Compound	Symmetry	System	Functional	Result
SnPtY	P-62m	-	PBEsol	formation energy per atom -1.1 eV/atom
VCrPd6	P4/mmm	neutral Cr-on-Pd antisite (next to 4 Cr and 8 Pd), 32-atom cell	HSE06	density of states within about 0.4 eV of the Fermi energy 0.552 states/eV per atom; degree of spin polarisation around EF 27.88 %; net spin magnetic moment per cell 26.55 Bohr magnetons; maximum local spin moment 3.729 Bohr magnetons